{"formula": "CoAl2", "sg": "P2/m", "xc": "PBE", "formation energy [eV per atom]": -0.32}
{"formula": "K2NaLiTa4O12", "sg": "Amm2", "xc": "r2SCAN", "remark": "doubtful: it includes the strain energy of another functional's geometry", "formation energy [eV per atom]": -2.92}
{"formula": "CuInGe2O6", "sg": "R3", "xc": "PBE", "formation energy [eV per atom]": -1.37}
{"formula": "Ga4P2AsSb", "sg": "R3m", "xc": "PBE", "remark": "doubtful: it includes the strain energy of another functional's geometry", "formation energy [eV per atom]": -0.29}
{"formula": "Ru9Hg3B2C", "sg": "P-3m1", "xc": "AM05", "remark": "doubtful: it includes the strain energy of another functional's geometry", "formation energy [eV per atom]": 0.18}
{"formula": "MoTe2", "sg": "P21/m", "case": "sheet, layer number N = 1", "xc": "LDA", "remark": "doubtful: it includes the strain energy of another functional's geometry", "formation energy [eV per atom]": -0.22}
{"formula": "InGa5As6", "sg": "Cm", "xc": "r2SCAN+D3(BJ)", "remark": "doubtful: it includes the strain energy of another functional's geometry", "formation energy [eV per atom]": -0.40}
{"formula": "Li6MnCl8", "sg": "Fm-3m", "xc": "r2SCAN+rVV10", "formation energy [eV per atom]": -2.04}
{"formula": "ZnSnS2", "sg": "R3m", "xc": "rev-vdW-DF2", "formation energy [eV per atom]": -0.56}
{"formula": "PtPdSi", "sg": "I-4m2", "xc": "PET-OMAD-S (machine-learned potential)", "remark": "doubtful", "formation energy [eV per atom]": -0.75}
{"formula": "FeCoNi", "sg": "I4mm", "xc": "MACE-MPA-0 (machine-learned potential)", "formation energy [eV per atom]": -0.01}
{"formula": "SnSi3Ge2C2", "sg": "Cm", "xc": "PET-MAD-S 1.6 (machine-learned potential)", "formation energy [eV per atom]": 0.44}